r2SCAN on r2SCAN+rVV10 geometries predicts that a surface Zn atom (bonded to 3 O, and to O of the adsorbate; 1.6 Å below the adsorbate-free surface's top heavy atom) beside intact adsorbed EtOH on clean a-InGaZnO$_4$ slab (θ = 0.86 nm⁻²) (remark: one small patch, and a learned potential made the glass) has a Bader charge of Zn (ground state) of 1.32 e and a Bader charge of Zn (with the core hole, counting its charge) of 1.91 e.

RPBE//rev-vdW-DF2 predicts that AlHBr$_2$ adspecies on the Al termination of Al$_3$Ta(110) (remark: the same calculation in rev-vdW-DF2 missed its lab check) has an adsorption energy (negative if bound) of -1.60 eV and a formation energy (against Al(s), HBr(g) and H2(g)) of -3.23 eV.

DD-r2SCAN predicts that P on Si's site next to interstitial H in 4H-SiC (P63mc) (on the hexagonal site of Si, net spin 0 μB at charge +2 and 1 μB at charge +1, in a metastable form at charge +2) (remark: one charge is never the lowest (negative U); the pair isn't bound at some charges) has a mass-weighted displacement ΔQ between the charge states (+2/+1) of 4.06 amu^½ Å and a largest displacement of an atom between the charge states (+2/+1) of 1.38 Å.

RPBE on rescaled rev-vdW-DF2 geometries gives P substituting for one Ru atom in the first layer of the Ru(10$\bar{1}$0) surface (remark: the same calculation in rev-vdW-DF2 missed its lab check on pure metals) a substitution energy (P taken from gaseous PH3 minus 3/2 H2, Ru returned to solid Ru) of -1.78 eV and a segregation energy (from the like site 4.6 Å deep, negative if this site is favored) of -2.53 eV.

LAK + Boltzmann transport gives L12 Al3Li(111) with 16.2 O atoms per nm², deposited at random and annealed (sample-averaged (N = 2), 111 Å² surface area per cell) (remark: the same calculation in r2SCAN missed its lab check on pure metals) a diffuseness 1 - p of electron scattering (share of drift momentum lost, 0 if specular) of 0.897 and an added resistivity times thickness per surface of a thick film of 13.23 μΩ cm nm.

HSE06 predicts that an O vacancy with added H and OH near the interface of amorphous SiO2 on amorphous InGaZnO4 (model 2) (z = 1.7 Å into amorphous SiO$_2$, with z = 0 at interface 1) (remark: one site in one model; shallow levels aren't counted; a lower structure may be missing) has a stable charge across the gap of amorphous InGaZnO4 of 0.00 e.

PBE0-D3(BJ)//ωB97X-D3(BJ) gives gas-phase Sc(SH)⁺ production via e⁻ + Sc(SH)$_2$ → Sc(SH)⁺ + SH + 2e⁻ (remark: not checked against measurements) a thermochemical threshold energy at 0 K of 10.09 eV.

PBEsol on HSE06 geometries gives a vacancy of O in alpha-quartz SiO2 (P3221) (charge -1, spin 1/2, about C1 symmetry) (remark: a lower, rearranged state exists) a net spin on all the O atoms of 0.34 electrons and a net spin on all the Si atoms of 0.66 electrons.

scalar-relativistic MP2 gives an isolated neutral Si–Bi atom pair (lowest electronic state found, relative to the separated-atom limit) (remark: not checked against measurements; lacks spin-orbit coupling, which matters here) an interaction energy (1 Å apart) of 145.5 eV, an interaction energy (1.1 Å apart) of 94.76 eV, an interaction energy (1.2 Å apart) of 62.71 eV, an interaction energy (1.3 Å apart) of 41.68 eV, an interaction energy (1.4 Å apart) of 27.42 eV and an interaction energy (1.5 Å apart) of 17.56 eV.

ωB97M-V//r2SCAN+rVV10 with a CCSD(T) cluster correction gives the reaction SiHSiH3(g) + H* → SiH2(SiH3)* (insertion in a surface bond) at a surface Ge atom next to Ge on H/Si(001)-(2×1) (in-plane supercell area 2.36 nm²) (remark: not checked against measurements; a structure isn't fully relaxed) a reaction energy (from the separated reactants to the product) of -3.00 eV.

rev-vdW-DF2 predicts that an individual ruthenium atom adsorbed on Si(110) whose outermost atoms are each terminated by one hydrogen atom (including reactions with the surface) (remark: the same calculation in r2SCAN+rVV10 missed its lab check; it reacts with the surface, and a lower structure may well be missing) has a binding energy against the free atom (positive if bound) of 4.92 eV.

r2SCAN + Boltzmann transport gives Al-terminated CsCl-type NiAl(100) with 7.6 F atoms per nm², deposited at random and annealed (sample-averaged (N = 2), 131 Å² surface area per cell) (remark: this method missed its lab check on pure metals) a diffuseness 1 - p of electron scattering (share of drift momentum lost, 0 if specular) of 0.538 and an added resistivity times thickness per surface of a thick film of 6.12 μΩ cm nm.

r2SCAN predicts that N at a Σ3(110) twist GB in bcc Mo (Γ = 1/0.84 atoms/nm²) (remark: this method missed its lab check) has a segregation energy from an interstitial site in bulk Mo (negative if bound) (most stable site) of -1.38 eV.

binary-encounter-Bethe (BEB) theory on Hartree-Fock orbitals with an ωB97M-V threshold predicts that gaseous ZrCl4(PMe3) (name: tetrachloro(trimethylphosphine)zirconium) (remark: not checked against measurements; Hartree-Fock's electronic state may differ from DFT's) has a total electron-impact ionization cross section at 70 eV of 27.1 Å², a total electron-impact ionization cross section at 100 eV of 26.2 Å², a total electron-impact ionization cross section at 200 eV of 20.5 Å², a total electron-impact ionization cross section at 500 eV of 11.8 Å² and a total electron-impact ionization cross section at 1000 eV of 7.13 Å².

LDA predicts that wurtzite AlN with 41.7% Er on the cation sublattice (zero external stress, random alloy modelled by one Al$_{28}$Er$_{20}$N$_{48}$ SQS, no domain walls) (remark: the same calculation in r2SCAN+rVV10 missed its lab check) has a piezoelectric constant d33 of 29.0 pm/V, a piezoelectric constant d31 of -12.1 pm/V, a piezoelectric constant d15 of -4.9 pm/V and a piezoelectric constant d33,f of a clamped film (along c) of 12.51 pm/V.

DD-PBE0 gives O_i defect in amorphous In-Ga-Zn oxide, cation ratio In:Ga:Zn = 5:1:3 (at a site where it rests at charge 0 as a peroxide ion, with O bonded to Zn at 2.02 Å, Zn at 2.03 Å, In at 2.40 Å, and O bonded to In at 2.13 Å, In at 2.14 Å) (remark: a learned potential made the glass; not checked against measurements, and a related check on crystals missed; a single hole may be bound too weakly; one site in one model; includes a lasting rearrangement of the glass) an effective correlation energy U of -0.84 eV.